DFT results

1. NiGaF6 (space group R-3), no spin: DFT-r2SCAN density of states within about 0.4 eV of the Fermi level 0.603 states/eV per atom
2. NiAgCu12Ge2 (space group Imm2), -2.4% (001) biaxial strain: DFT-r2SCAN density of states within about 0.4 eV of the Fermi level 0.320 states/eV per atom, energy relative to the unstrained cell 10.95 meV/atom, mean in-plane stress, positive in tension -5.850 GPa
3. InBi2Te4 (space group R3m), R3m ordering, 30% unlike pairs: r²SCAN+D3(BJ) density of states within about 0.4 eV of the Fermi level 0.322 states/eV per atom, energy relative to the R-3m order with 40% unlike pairs 11.12 meV/atom
4. TiSn3SSe7 (space group Pm): OFR2 density of states within about 0.4 eV of the Fermi level 0.280 states/eV per atom
5. CrPt3Se8 (space group C2/m): PBEsol+SOC density of states within about 0.4 eV of the Fermi level 0.275 states/eV per atom, largest spin moment on one atom 2.850 μB, largest orbital moment on one atom, in size 0.018 μB
6. Sn3TaTeSe7 (space group Pm): DFT (LDA) density of states within about 0.4 eV of the Fermi level 0.384 states/eV per atom
7. Y5ScNi2Zn4 (space group C2/m): optB88-vdW density of states within about 0.4 eV of the Fermi level 0.730 states/eV per atom
8. Sr2Cu2BiSb (space group P-4m2), at the lattice parameters of Ca2Cu2BiSb: r²SCAN+SOC density of states within about 0.4 eV of the Fermi level 0.067 states/eV per atom
9. Ti5Cu6Al (space group Immm): DFT-PBEsol density of states within about 0.4 eV of the Fermi level 0.932 states/eV per atom, spin polarisation near the Fermi level 7.51 %, largest spin moment on one atom 0.745 μB
10. Cs2PbCrCl6 (space group Fm-3m), spins alternating (101) planes: DFT-PBEsol density of states within about 0.4 eV of the Fermi level 0.273 states/eV per atom, largest spin moment on one atom 3.502 μB, energy relative to the ferromagnetic start 135.7 meV per Cr atom
11. Cd7S2Se2Te3 (space group R-3m): DFT-PBEsol density of states within about 0.4 eV of the Fermi level 0.251 states/eV per atom
12. MnCoNi14 (space group Amm2), under uniaxial strain of -3.6% in the [010] direction: DFT-PBEsol density of states within about 0.4 eV of the Fermi level 1.453 states/eV per atom, spin polarisation near the Fermi level -48.10 %, largest spin moment on one atom 2.838 μB, energy relative to the unstrained cell 14.89 meV/atom, uniaxial stress, positive in tension -13.34 GPa
13. NbS2 (space group P-6m2), [11-20], [1-100] shear strain component = +4.5%: rev-vdW-DF2 density of states within about 0.4 eV of the Fermi level 0.702 states/eV per atom, energy relative to the unstrained cell 6.976 meV/atom, shear stress 2.623 GPa
14. Nb4ZrB6 (space group Cmmm): MS0 density of states within about 0.4 eV of the Fermi level 0.205 states/eV per atom
15. V4MoSi3 (space group I4/mcm), on the lattice of Nb4MoSi3: DFT-PBEsol density of states within about 0.4 eV of the Fermi level 0.903 states/eV per atom
16. Ca2In (space group Pnma): PBEsol+D3(BJ) density of states within about 0.4 eV of the Fermi level 0.809 states/eV per atom